Computed values

- lithium thallium neptunium fluoride Li2Tl3NpF9 (space group P-3m1, No. 164): DFT-r2SCAN ΔEf -2.90 eV/atom
- TiPdAl2 (space group P4/mmm): DFT-r2SCAN ΔEf -0.64 eV/atom